Computed values

With r²SCAN+rVV10 with HSE06 band edges, we obtain for S_Ga in GaInS3 [No. 36] a no. of unpaired e⁻ (charge +3) of 0.00, a no. of unpaired e⁻ (charge +1) of 0.00, a no. of unpaired e⁻ (charge 0) of 1 and a no. of unpaired e⁻ (charge -1) of 0.00.